PBE gives tetragonal HfVTi2O8 in P422, #89 a density ρ of 6.252 g/cm³, an average nearest-neighbor distance of 1.926 Å, a lattice parameter a of 4.986 Å, a unit-cell parameter c of 4.841 Å and an average distance from the V site to its 8 nearest neighbors of 2.112 Å.